Computed values

According to HISS, an interfacial Al dangling bond backed by three N, with H added, in Si3N4 on the polar faces of Al0.25Ga0.75N (depth 0.7 Å in Al0.25Ga0.75N from interface 1 between metal-polar (0001) Al0.25Ga0.75N and Si3N4) (remark: one site in one model; a lower structure may be missing; not checked against measurements) has a passivation reaction energy relative to H2 molecules, with the Fermi level at Al0.25Ga0.75N midgap (negative if exothermic) of -0.08 eV.

At the HSE level, near-interface C_O plus H in an a-HfO2/a-InGa3Zn2O8 stack (at a depth of 0.1 Å in amorphous HfO2 from interface 1) (remark: one site in one model; includes a wider rearrangement of the stack; the passivant doesn't stay bonded at the defect; not checked against measurements) shows a reaction energy of passivation with H2 as the atomic reservoir, E_F at midgap of amorphous InGa3Zn2O8 (negative if exothermic) of -1.26 eV.

At the HSE level, V_O + H near the Al2SiO5/GaN(0001) interface (Ga-face (0001) GaN/a-Al2SiO5 interface 1, 0.8 Å into the Al2SiO5) (remark: one site in one model; a lower structure may be missing; the passivant doesn't stay bonded at the defect; not checked against measurements) shows a passivation reaction energy relative to H2 molecules, with the Fermi level at GaN midgap (negative if exothermic) of -0.88 eV.

According to HSE, B on Si's site with added H near the interface of HfO2 on Si(001) (0.0 Å into the amorphous HfO2 from interface 1, the upper (001) face of Si against HfO2) (remark: one site in one model; includes a wider rearrangement of the stack; the passivant doesn't stay bonded at the defect; not checked against measurements) has a defect passivation energy with chemical potentials set by H2 molecules (Fermi energy at Si midgap, negative if exothermic) of -0.60 eV.

At the HISS level, V_O with 2 H added near the interface of Al2O3 on Ga-terminated GaAs(001) (0.1 Å into the amorphous Al2O3 from interface 1, the upper cation-terminated (001) face of GaAs against Al2O3) (remark: one site in one model; includes a wider rearrangement of the stack; a lower structure may be missing; not checked against measurements) shows a passivation reaction energy relative to H2 molecules, with the Fermi level at GaAs midgap (negative if exothermic) of 0.81 eV.

At the r²SCAN level, a Si vacancy with added 3 H near the interface of HfO2/SiO2 on Si0.75Ge0.25(001) strained to Si (3.1 Å into the Si0.75Ge0.25 from interface 1, the upper (001) face of Si0.75Ge0.25 against SiO2) (remark: one site in one model; the defect moves or rebonds away from this site; not checked against measurements) shows a passivation reaction energy relative to H2 molecules, with the Fermi level at Si0.75Ge0.25 midgap (negative if exothermic) of -2.08 eV.

According to r²SCAN, C-for-O substitution with extra H near the interface of a-SiO2 capping a-InGaZnO4 (model 2) (at a depth of 1.7 Å in amorphous SiO2 from interface 1) (remark: one site in one model; includes a wider rearrangement of the stack; an unsure charge correction; not checked against measurements) has a reaction energy of passivation with H2 as the atomic reservoir, E_F at midgap of amorphous InGaZnO4 (negative if exothermic) of -0.78 eV.

According to r²SCAN, an O vacancy with added 2 H near the interface of Hf0.5Zr0.5O2/SiO2 on Si(001) (0.1 Å into the amorphous SiO2 from interface 2, the first interface of SiO2 with Hf0.5Zr0.5O2) (remark: one site in one model; not checked against measurements) has a defect passivation energy with chemical potentials set by H2 molecules (Fermi energy at Si midgap, negative if exothermic) of -0.89 eV.

At the HISS level, a near-interface H-decorated O_C defect in the polar-face SiO2/4H-SiC stack (depth 4.2 Å in the 4H-SiC, SiO2 on Si-face (0001), interface 1) (remark: one site in one model; not checked against measurements) shows a passivation reaction energy referenced to H2 molecules, with the Fermi level at midgap of 4H-SiC (negative = exothermic) of 0.03 eV.

At the HISS level, Mg on Ga's site with added H near the interface of SiO2 on the polar faces of GaN (depth 3.5 Å in the GaN, Ga-polar (0001) face against SiO2, interface 1) (remark: one site in one model; not checked against measurements) shows a passivation reaction energy relative to H2 molecules, with the Fermi level at GaN midgap (negative if exothermic) of -0.20 eV.

According to r²SCAN, O vacancy with added H near the amorphous HfO2/amorphous SiO2 interface (at a depth of 5.5 Å in amorphous SiO2 from interface 1) (remark: one site in one model; not checked against measurements) has a reaction energy of passivation with H2 as the atomic reservoir, E_F at midgap of amorphous HfO2 (negative if exothermic) of 0.58 eV.

At the r²SCAN level, near-interface C_O plus H in an a-Al2O3/a-InGaZnO4 stack (at a depth of 6.3 Å in amorphous InGaZnO4 from interface 2) (remark: one site in one model; the defect moves or rebonds away from this site; an unsure charge correction; its depth differs with its charge; the passivant doesn't stay bonded at the defect; not checked against measurements) shows a reaction energy of passivation with H2 as the atomic reservoir, E_F at midgap of amorphous InGaZnO4 (negative if exothermic) of -0.86 eV.

At the r²SCAN+rVV10 level, an O dangling bond (backed by one Hf) with added H near the interface of amorphous HfO2 on monolayer MoS2 (at a depth of 2.0 Å in amorphous HfO2 from interface 1) (remark: one site in one model; a lower structure may be missing; not checked against measurements) shows a ΔE_pass vs. H2 molecules, Fermi level at the monolayer MoS2 midgap (exothermic < 0) of -2.43 eV.

At the HSE06+D3(BJ) level, an S vacancy with added H near the interface of h-BN on monolayer MoS2 (1.5 Å from interface 1 in monolayer MoS2) (remark: one site in one model; the defect moves or rebonds away from this site; includes a wider rearrangement of the stack; not checked against measurements) shows a ΔE_pass vs. H2 molecules, Fermi level at the monolayer MoS2 midgap (exothermic < 0) of -0.54 eV.

According to HSE, a Si dangling bond (backed by two Si and one O) with added H near the interface of Al-doped HfO2/SiO2 on Si(001) (depth 0.5 Å in the Si, lower (001) face against SiO2, interface 4) (remark: one site in one model; a lower structure may be missing; this method missed its lab check) has a defect passivation energy with chemical potentials set by H2 molecules (Fermi energy at Si midgap, negative if exothermic) of -1.38 eV.